DFT results

ordered MoSe$_{1.25}$S$_{0.75}$ (Cm, No. 8), +0.5% uniaxial strain along [010] by GFN1-xTB (tight binding) (remark: doubtful) => average electron effective mass 0.92 mₑ
AlScO$_{3}$ (R3, No. 146), -1.5% biaxial strain in the (0001) plane, other dimensions held by PBEsol (remark: doubtful: the k-points may have missed a band edge, or a crossing of bands) => average electron effective mass 2.56 mₑ
LiBeAs (P63/mmc) by PBE => average electron effective mass 0.26 mₑ
GaAlN2 (P3m1) by PBE => average electron effective mass 0.27 mₑ